Calculated properties

At the transition-state theory on HSE06-D3(BJ)//r2SCAN+rVV10 level, the etch step (*Si)2(*SiCl)Si• + IF5(g) → (*Si)2(*SiCl)SiF + IF4(g) (the dangling bond taking F from IF5) on Si(100)-(2×1), with one Cl on each dimer atom (1.18 nm² cell) (remark: this method missed its lab check on barriers; semilocal DFT tends to lower or remove radicals' barriers) shows a log10 of the reaction rate per free site (s⁻¹) from the gas at 1 Torr and 25 °C of 3.5, a log10 of the reaction rate per free site (s⁻¹) from the gas at 1 Torr and 250 °C of 3.0, a log10 of the reaction rate per free site (s⁻¹) from the gas at 1 Torr and 600 °C of 2.9, a lg(k/s⁻¹) at 25 °C, reactant already adsorbed of 10.5 and a lg(k/s⁻¹) at 250 °C, reactant already adsorbed of 11.7.
At the transition-state theory on rev-vdW-DF2//r2SCAN+rVV10 level, the etch step (*Ge)(*GeH)(*Si)Si(OH) + H2O(g) → (*Ge)(*Si)Si(OH)2 + *GeH2 (H2O breaking the Si-Ge dimer bond) on (2×1)-reconstructed Si0.5Ge0.5(100) surface with each dimer atom terminated by one hydrogen atom (at the Si that starts bonded to O at 1.66, Si at 2.36, Ge at 2.40 and Ge at 2.46 Å, whose 2.46 Å bond breaks, 1.22 nm² cell) (remark: r2SCAN+rVV10 missed its lab check on barriers; one random arrangement of the alloy) shows a log10 of the reaction rate per free site in s⁻¹ from the gas phase at 1 Torr and 25 °C of -9.6, a log10 of the reaction rate per free site in s⁻¹ from the gas phase at 1 Torr and 250 °C of -4.4, a log10 of the reaction rate per free site in s⁻¹ from the gas phase at 1 Torr and 600 °C of -1.5, a log10 of the rate constant in s⁻¹ for passage from the adsorbed state through the TS at 25 °C of -6.1, a log10 of the rate constant in s⁻¹ for passage from the adsorbed state through the TS at 250 °C of 1.7 and a log10 of the rate constant in s⁻¹ for passage from the adsorbed state through the TS at 600 °C of 5.9.
At the transition-state theory on rev-vdW-DF2//r2SCAN+rVV10 level, the etch step (*O)2(*S)SiF + HF(g) → (*O)2SiF2 + *SH (HF breaking the Si-S back bond; S in place of one of the site's O neighbours) on single-silanol-terminated (101) surface of α-cristobalite SiO2 with a hydroxyl density of 4.9 nm⁻² (1.63 nm² cell) (remark: r2SCAN+rVV10 missed its lab check on barriers; a higher saddle may lie on the way) shows a log10 of the reaction rate per free site in s⁻¹ from the gas phase at 1 Torr and 250 °C of -5.7, a log10 of the reaction rate per free site in s⁻¹ from the gas phase at 1 Torr and 600 °C of -2.4, a log10 of the rate constant in s⁻¹ for passage from the adsorbed state through the TS at 25 °C of -12.0, a log10 of the rate constant in s⁻¹ for passage from the adsorbed state through the TS at 250 °C of -1.5 and a log10 of the rate constant in s⁻¹ for passage from the adsorbed state through the TS at 600 °C of 4.2.